Calculations on H2 adsorbed on a full inhibitor layer of acetic acid (bound by AcOH → C2H3O2* + ½ H2; 7.4 per nm²) on W(110) (clean surface) (1.48 nm² cell) with transition-state theory on rev-vdW-DF2//r2SCAN+rVV10 (remark: r2SCAN+rVV10 missed its lab check on layers' densities and losses) yield a log10 k<sub>des</sub> (k<sub>des</sub> in s⁻¹) for desorption of the intact molecule at 150 °C of 12.7, a log10 k<sub>des</sub> (k<sub>des</sub> in s⁻¹) for desorption of the intact molecule at 250 °C of 12.6, a log10 k<sub>des</sub> (k<sub>des</sub> in s⁻¹) for desorption of the intact molecule at 350 °C of 12.5 and a log10 k<sub>des</sub> (k<sub>des</sub> in s⁻¹) for desorption of the intact molecule at 450 °C of 12.4.

With binary-encounter-Bethe (BEB) theory on Hartree-Fock orbitals with an ωB97M-V threshold, we obtain for gaseous GeCl2(SMe2) (name: dichloro(dimethyl sulfide)germanium) (remark: not checked against measurements) an electron collisional ionisation rate coefficient in a Maxwellian plasma with kT_e = 2 eV of 5.7e-16 m³/s, an electron collisional ionisation rate coefficient in a Maxwellian plasma with kT_e = 3 eV of 4.4e-15 m³/s, an electron collisional ionisation rate coefficient in a Maxwellian plasma with kT_e = 5 eV of 2.8e-14 m³/s and an electron collisional ionisation rate coefficient in a Maxwellian plasma with kT_e = 10 eV of 1.4e-13 m³/s.

Calculations on the reaction H2* → 2 H* on Ru(0001) precovered with 1.9 dmpd per nm² (1.59 nm² cell, dmpd: 2,4-dimethylpentadienyl) with optB88-vdW//rev-vdW-DF2 (remark: the same calculation in rev-vdW-DF2 missed its lab check on clean surfaces' barriers; an adsorbed state may be short-lived) yield an activation energy from the adsorbed reactant of 0.01 eV.

With ωB97M-V//r2SCAN+rVV10, we obtain for HfCl<sub>4</sub>/β-Si<sub>3</sub>N<sub>4</sub>(10-10) (clean surface) (coverage 0.76 per nm², reacted: split into HfCl2 (on N and Si) and 2 × Cl (on Si), 2 Hf-Cl bonds opened) (remark: not checked against measurements; other products may be lower) a reactive chemisorption energy, gas-phase reference (negative = exothermic) of -6.55 eV.

Calculations on the reaction ring-C6* → chain-C6* on Al/Sc-terminated Al3Sc(111) (chain-C6: a chain of bare carbon atoms, ring-C6: a ring of bare carbon atoms) with RPBE//rev-vdW-DF2 yield an activation energy from the adsorbed reactant of 1.36 eV.

Calculations on the gas-phase reaction Mo(Me-amd)3 + H2 → MoH(Me-amd)2 + HMe-amd (Me-amd: N,N'-dimethylacetamidinato) with ωB97M(2)//PBE0-D3(BJ) (remark: not checked against measurements; oxidative addition wasn't searched) yield a H<sub>TS</sub> − ΣH(separated reactants) at 298 K, one step of 156.2 kJ/mol.

Calculations on Ge-doped tetragonal Hf<sub>0.5</sub>Zr<sub>0.5</sub>O<sub>2</sub> (P42/nmc) with 6.25% of the cation sites substituted (clamped to the polar phase's (111) plane at +1% biaxial strain, in its own lowest orientation, one quasi-random Hf15Zr15Ge2O64 cell) with LDA (remark: the same calculation in r2SCAN+rVV10 missed its lab check; the tetragonal cell is distorted, and is tetragonal only on average) yield an energy referenced to the polar Pca21 film of -2.0 meV per formula unit.

With r2SCAN with spin–orbit coupling, we obtain for tetragonal AlPt<sub>3</sub> (P4/mbm) (r2SCAN structure) a ρ₀λ product along a (constant mean free path approximation) of 14.3 ×10⁻¹⁶ Ω m², a ρλ along the c axis at constant λ of 21.4 ×10⁻¹⁶ Ω m² and a resistivity-mean free path product ρλ in the constant-λ approximation (from the orientationally averaged conductivity) of 16.1 ×10⁻¹⁶ Ω m².

Calculations on a neutral Be atom interacting with a neutral Br atom in vacuum (lowest electronic state found, classical scattering by the repulsive part of the potential, Br striking Be at rest, by laboratory energy) with scalar-relativistic r2SCAN (remark: not checked against measurements) yield a S<sub>n</sub>(E = 987 eV) of 393 eV Å², a S<sub>n</sub>(E = 2960 eV) of 597 eV Å², a S<sub>n</sub>(E = 9866 eV) of 854 eV Å² and a S<sub>n</sub>(E = 29599 eV) of 974 eV Å².

Calculations on a surface Mo atom (bonded to 10 Mo, and to 3 C of the adsorbate; 0.1 Å above the adsorbate-free surface's top heavy atom) beside intact adsorbed pyridine on bare Mo(110) slab (coverage 0.89 per nm²) with r2SCAN on r2SCAN+rVV10 geometries yield a Bader charge on Mo in the ground state of 0.29 e and a Q<sub>Bader</sub> of Mo (final state, incl. core-hole charge) of -0.17 e.

Calculations on SiH3N(CH3)2 adsorbed on Si-terminated PtSi(011) (axes b < a < c) with optB88-vdW//rev-vdW-DF2 (remark: the same calculation in rev-vdW-DF2 missed its lab check) yield an E<sub>ads</sub> (negative if bound) of -1.43 eV and a formation energy with CH<sub>4</sub>(g), NH<sub>3</sub>(g), SiH<sub>4</sub>(g) and H<sub>2</sub>(g) as reference species of 0.15 eV.

Calculations on the reaction [C6H6N]* + HfCp2Cl2 → Cl* + [C6H6N]Hf(C5H5)2Cl (HfCp2Cl2 = dichlorobis(cyclopentadienyl)hafnium) at a full inhibitor layer of aniline (bound by aniline → C6H6N* + ½ H2; 5.4 per nm²), less one molecule per cell, on Cu(111) (clean surface) (1.48 nm² cell, gas at 10 Pa) with transition-state theory on optB88-vdW//r2SCAN+rVV10 (remark: not checked against measurements; a surface atom is drawn up, over an unknown barrier; an inhibitor lifts off the surface, over an unknown barrier; an unconfirmed saddle; with estimated vibrations) yield an Arrhenius E<sub>a</sub> of the reaction from the adsorbed state at 250 °C of 2.20 eV, a decadic logarithm of the rate coefficient in s⁻¹ for reaction out of the adsorbed state at 250 °C of -8.6, a log10 of the back-reaction rate constant in s⁻¹ at 250 °C of 4.8 and a log10 of the reactive sticking coefficient at 250 °C of -21.1.

Calculations on a Fe atom occupying a Hf lattice site (FeHf) in monoclinic HfO<sub>2</sub> (P2<sub>1</sub>/c) (charge -1, 5 unpaired electrons, no free-carrier scattering, averaged over directions) with r2SCAN + T-matrix and Boltzmann transport (remark: this method missed its lab check on dopants that give free carriers; the defect's scattering is probably a little low; leaves out scattering by the defect's spin or reorientation; the host's anharmonic force constants fit less well than usual) yield a k<sub>L</sub> (300 K, defect conc. 1e17 cm⁻³) of 13.0 W/m-K, a k<sub>L</sub> (300 K, defect conc. 1e18 cm⁻³) of 13.0 W/m-K, a κ<sub>ph</sub> (T = 300 K, n<sub>def</sub> = 1 × 10¹⁹ cm⁻³) of 12.9 W/m-K, a κ<sub>ph</sub> (T = 300 K, N<sub>def</sub> = 1 × 10²⁰ cm⁻³) of 11.6 W/m-K and a k<sub>L</sub> (300 K, defect conc. 1e21 cm⁻³) of 7.05 W/m-K.

Calculations on gaseous AsF2Cl⁺ (doublet, cation of: chlorodifluoroarsine) with ωB97X-D3(BJ) yield an E<sub>ZPE</sub> of 0.172 eV.

Calculations on an O vacancy close to the interface of polar 4H-SiC surfaces with nitrided SiO<sub>2</sub> (1.5 Å into the amorphous SiO2 from interface 2, the C face, (000-1), of 4H-SiC against nitrided SiO2, at a site bonded to 2 Si) with HSE06 (remark: one site in one model; this method missed its lab check; includes rebonding) yield a configuration-coordinate difference ΔQ between the +2 and 0 charge states of 10.0 amu^½ Å.

With r²SCAN, we obtain for Cu<sub>2</sub>ScSi<sub>2</sub> (I4/mmm) (remark: not checked against measurements) a Cu-s fraction of the projected DOS at the Fermi energy of 1 %, a Cu p contribution to the projected density of states at the Fermi level of 6 % and a Cu d contribution to the projected density of states at the Fermi level of 14 %.